DFT results

| compound | space group | case | functional | remark | result |
|---|---|---|---|---|---|
| LaIr₃ | No. 166 | DFT-r2SCAN optimised crystal structure | r²SCAN + spin-orbit coupling + Boltzmann transport with a constant mean free path | the same calculation in r2SCAN missed its lab check | Hall carrier density at 295 K from the absolute value of the average Hall coefficient 5.67 ×10²² cm⁻³; Hall mobility at 295 K divided by the mean free path in nm 0.480 cm²/(V s) |
| ZrNiGa | No. 189 | DFT-r2SCAN optimised crystal structure | r²SCAN + Boltzmann transport with a constant mean free path | this method missed its lab check; so anisotropic that a polycrystal's value can lie far from the mean; numerically unsure, as it hardly conducts in one direction | Hall carrier density at 295 K from the absolute value of the average Hall coefficient 0.418 ×10²² cm⁻³ |
| MoAl₁₂ | No. 204 | DFT-r2SCAN optimised crystal structure | r²SCAN + spin-orbit coupling + Boltzmann transport with a constant mean free path | the same calculation in r2SCAN missed its lab check | Hall carrier density at 295 K from the absolute value of the average Hall coefficient 1.10 ×10²² cm⁻³; Hall mobility at 295 K divided by the mean free path in nm 2.59 cm²/(V s) |
| Zr5Pb3Sn | P63/mcm | r2SCAN structure | r²SCAN + Boltzmann transport with a constant mean free path | this method missed its lab check; the bands' parts of the mean Hall coefficient nearly cancel, so unequal scattering could change even its sign; so anisotropic that a polycrystal's value can lie far from the mean | Hall carrier density at 295 K from the absolute value of the average Hall coefficient 2.51 ×10²² cm⁻³; Hall mobility at 295 K divided by the mean free path in nm 1.05 cm²/(V s) |
| ZrCuGe | No. 62 | structure optimized with r2SCAN, axes chosen so that c > a > b | HSE06 + Boltzmann transport with a constant mean free path | the same calculation in r2SCAN missed its lab check | Hall carrier density at 295 K from the absolute value of the average Hall coefficient 2.27 ×10²² cm⁻³; Hall mobility at 295 K divided by the mean free path in nm 1.35 cm²/(V s) |
| SrPtIn₄ | No. 63 | r²SCAN geometry, a < c < b setting | r²SCAN + Boltzmann transport with a constant mean free path | this method missed its lab check; the bands' parts of the mean Hall coefficient nearly cancel, so unequal scattering could change even its sign | Hall carrier density at 295 K from the absolute value of the average Hall coefficient 7.22 ×10²² cm⁻³; Hall mobility at 295 K divided by the mean free path in nm 0.477 cm²/(V s) |
| Y₄PtGa₁₂ | No. 229 | DFT-r2SCAN optimised crystal structure | HSE06 + Boltzmann transport with a constant mean free path | the same calculation in r2SCAN missed its lab check | Hall carrier density at 295 K from the absolute value of the average Hall coefficient 2.17 ×10²² cm⁻³; Hall mobility at 295 K divided by the mean free path in nm 1.04 cm²/(V s) |
| Nb₂CP | No. 194 | DFT-r2SCAN optimised crystal structure | LAK + Boltzmann transport with a constant mean free path | the same calculation in r2SCAN missed its lab check | Hall carrier density at 295 K from the absolute value of the average Hall coefficient 5.01 ×10²² cm⁻³; Hall mobility at 295 K divided by the mean free path in nm 1.00 cm²/(V s) |
| CaGaN | P4/nmm | r2SCAN structure | PBEsol + Boltzmann transport with a constant mean free path | the same calculation in r2SCAN missed its lab check; so anisotropic that a polycrystal's value can lie far from the mean | Hall carrier density at 295 K from the absolute value of the average Hall coefficient 0.965 ×10²² cm⁻³; Hall mobility at 295 K divided by the mean free path in nm 2.57 cm²/(V s) |
| Li₄RhH₅ | No. 139 | DFT-r2SCAN optimised crystal structure | LAK + Boltzmann transport with a constant mean free path | the same calculation in r2SCAN missed its lab check | Hall carrier density at 295 K from the absolute value of the average Hall coefficient 2.99 ×10²² cm⁻³; Hall mobility at 295 K divided by the mean free path in nm 1.15 cm²/(V s) |
| YNi2B2 | C2/c | r2SCAN structure, axes b < c < a | r²SCAN + spin-orbit coupling + Boltzmann transport with a constant mean free path | the same calculation in r2SCAN missed its lab check; so anisotropic that a polycrystal's value can lie far from the mean | Hall carrier density at 295 K from the absolute value of the average Hall coefficient 11.0 ×10²² cm⁻³; Hall mobility at 295 K divided by the mean free path in nm 0.360 cm²/(V s) |
| TaNiTe₂ | No. 53 | r²SCAN geometry, cell setting with c < b < a | r²SCAN + Boltzmann transport with a constant mean free path | this method missed its lab check; without dispersion, so weakly bound layers or chains may lie too far apart; the bands' parts of the mean Hall coefficient nearly cancel, so unequal scattering could change even its sign; so anisotropic that a polycrystal's value can lie far from the mean | Hall carrier density at 295 K from the absolute value of the average Hall coefficient 1.35 ×10²² cm⁻³; Hall mobility at 295 K divided by the mean free path in nm 1.23 cm²/(V s) |
| spinel CuZr₂S₄ | - | DFT-r2SCAN optimised crystal structure | PBEsol + Boltzmann transport with a constant mean free path | the same calculation in r2SCAN missed its lab check | Hall carrier density at 295 K from the absolute value of the average Hall coefficient 0.766 ×10²² cm⁻³; Hall mobility at 295 K divided by the mean free path in nm 3.71 cm²/(V s) |
| BaPdSn3 | I4mm | r2SCAN structure | r²SCAN + Boltzmann transport with a constant mean free path | this method missed its lab check; the bands' parts of the mean Hall coefficient nearly cancel, so unequal scattering could change even its sign | Hall carrier density at 295 K from the absolute value of the average Hall coefficient 5.03 ×10²² cm⁻³; Hall mobility at 295 K divided by the mean free path in nm 0.626 cm²/(V s) |
| TiIrGe | No. 62 | structure optimized with r2SCAN, axes chosen so that c > a > b | PBEsol + Boltzmann transport with a constant mean free path | the same calculation in r2SCAN missed its lab check | Hall carrier density at 295 K from the absolute value of the average Hall coefficient 10.3 ×10²² cm⁻³; Hall mobility at 295 K divided by the mean free path in nm 0.354 cm²/(V s) |
| CuSe2 | Pnnm | r2SCAN structure, axes c < a < b | r²SCAN + spin-orbit coupling + Boltzmann transport with a constant mean free path | the same calculation in r2SCAN missed its lab check | Hall carrier density at 295 K from the absolute value of the average Hall coefficient 3.13 ×10²² cm⁻³; Hall mobility at 295 K divided by the mean free path in nm 1.45 cm²/(V s) |
| LaPt₂B₂C (lanthanum platinum borocarbide) | No. 139 | DFT-r2SCAN optimised crystal structure | PBEsol + Boltzmann transport with a constant mean free path | the same calculation in r2SCAN missed its lab check | Hall carrier density at 295 K from the absolute value of the average Hall coefficient 2.38 ×10²² cm⁻³; Hall mobility at 295 K divided by the mean free path in nm 2.07 cm²/(V s) |
| D019 Al₃Y | - | DFT-r2SCAN optimised crystal structure | r²SCAN + Boltzmann transport with a constant mean free path | this method missed its lab check; so anisotropic that a polycrystal's value can lie far from the mean | Hall carrier density at 295 K from the absolute value of the average Hall coefficient 3.67 ×10²² cm⁻³; Hall mobility at 295 K divided by the mean free path in nm 0.945 cm²/(V s) |
| Cu₂HfIn | No. 225 | DFT-r2SCAN optimised crystal structure | PBEsol + Boltzmann transport with a constant mean free path | the same calculation in r2SCAN missed its lab check | Hall carrier density at 295 K from the absolute value of the average Hall coefficient 2.40 ×10²² cm⁻³; Hall mobility at 295 K divided by the mean free path in nm 2.09 cm²/(V s) |
| Cu3Au-type Pd₃Sn | - | DFT-r2SCAN optimised crystal structure | r²SCAN + spin-orbit coupling + Boltzmann transport with a constant mean free path | the same calculation in r2SCAN missed its lab check | Hall carrier density at 295 K from the absolute value of the average Hall coefficient 0.142 ×10²² cm⁻³; Hall mobility at 295 K divided by the mean free path in nm 9.56 cm²/(V s) |
| Y2Ni2In | Cmmm | r2SCAN structure, axes c < a < b | r²SCAN + spin-orbit coupling + Boltzmann transport with a constant mean free path | the same calculation in r2SCAN missed its lab check; so anisotropic that a polycrystal's value can lie far from the mean | Hall carrier density at 295 K from the absolute value of the average Hall coefficient 8.46 ×10²² cm⁻³; Hall mobility at 295 K divided by the mean free path in nm 0.508 cm²/(V s) |
| LuRh3B2 | P6/mmm | r2SCAN structure | LAK + Boltzmann transport with a constant mean free path | the same calculation in r2SCAN missed its lab check; may not be converged; so anisotropic that a polycrystal's value can lie far from the mean | Hall carrier density at 295 K from the absolute value of the average Hall coefficient 3.10 ×10²² cm⁻³; Hall mobility at 295 K divided by the mean free path in nm 1.60 cm²/(V s) |
| Hf3P2 | Pnma | r2SCAN structure, axes b < c < a | r²SCAN + spin-orbit coupling + Boltzmann transport with a constant mean free path | the same calculation in r2SCAN missed its lab check | Hall carrier density at 295 K from the absolute value of the average Hall coefficient 0.452 ×10²² cm⁻³; Hall mobility at 295 K divided by the mean free path in nm 4.34 cm²/(V s) |
| NaSi₆ | No. 63 | r²SCAN geometry, a < b < c setting | LAK + Boltzmann transport with a constant mean free path | the same calculation in r2SCAN missed its lab check; so anisotropic that a polycrystal's value can lie far from the mean | Hall carrier density at 295 K from the absolute value of the average Hall coefficient 1.03 ×10²² cm⁻³; Hall mobility at 295 K divided by the mean free path in nm 2.62 cm²/(V s) |
| YPdGe | No. 44 | r²SCAN geometry, a < c < b setting | r²SCAN + spin-orbit coupling + Boltzmann transport with a constant mean free path | the same calculation in r2SCAN missed its lab check; so anisotropic that a polycrystal's value can lie far from the mean | Hall carrier density at 295 K from the absolute value of the average Hall coefficient 1.33 ×10²² cm⁻³; Hall mobility at 295 K divided by the mean free path in nm 1.78 cm²/(V s) |
| K₃Au₅Tl | No. 74 | r²SCAN geometry, a < c < b setting | HSE06 + Boltzmann transport with a constant mean free path | the same calculation in r2SCAN missed its lab check | Hall carrier density at 295 K from the absolute value of the average Hall coefficient 0.421 ×10²² cm⁻³; Hall mobility at 295 K divided by the mean free path in nm 3.61 cm²/(V s) |
| α-zirconium | - | DFT-r2SCAN optimised crystal structure | LAK + Boltzmann transport with a constant mean free path | the same calculation in r2SCAN missed its lab check | Hall carrier density at 295 K from the absolute value of the average Hall coefficient 4.04 ×10²² cm⁻³; Hall mobility at 295 K divided by the mean free path in nm 1.03 cm²/(V s) |
| KNb₄O₅F | No. 123 | DFT-r2SCAN optimised crystal structure | r²SCAN + Boltzmann transport with a constant mean free path | this method missed its lab check; so anisotropic that a polycrystal's value can lie far from the mean | Hall carrier density at 295 K from the absolute value of the average Hall coefficient 1.82 ×10²² cm⁻³; Hall mobility at 295 K divided by the mean free path in nm 0.992 cm²/(V s) |
| LaAuAl | No. 62 | relaxed using the r2SCAN functional, b the shortest axis and a the longest | HSE06 + Boltzmann transport with a constant mean free path | the same calculation in r2SCAN missed its lab check | Hall carrier density at 295 K from the absolute value of the average Hall coefficient 5.21 ×10²² cm⁻³; Hall mobility at 295 K divided by the mean free path in nm 0.648 cm²/(V s) |
| YZn₅ | No. 191 | DFT-r2SCAN optimised crystal structure | r²SCAN + spin-orbit coupling + Boltzmann transport with a constant mean free path | the same calculation in r2SCAN missed its lab check | Hall carrier density at 295 K from the absolute value of the average Hall coefficient 3.07 ×10²² cm⁻³; Hall mobility at 295 K divided by the mean free path in nm 1.46 cm²/(V s) |
| SrIn3 | P63/mmc | r2SCAN structure | HSE06 + Boltzmann transport with a constant mean free path | the same calculation in r2SCAN missed its lab check | Hall carrier density at 295 K from the absolute value of the average Hall coefficient 1.61 ×10²² cm⁻³; Hall mobility at 295 K divided by the mean free path in nm 2.84 cm²/(V s) |
| SrPdSi | No. 198 | DFT-r2SCAN optimised crystal structure | PBEsol + Boltzmann transport with a constant mean free path | the same calculation in r2SCAN missed its lab check | Hall carrier density at 295 K from the absolute value of the average Hall coefficient 0.550 ×10²² cm⁻³; Hall mobility at 295 K divided by the mean free path in nm 2.75 cm²/(V s) |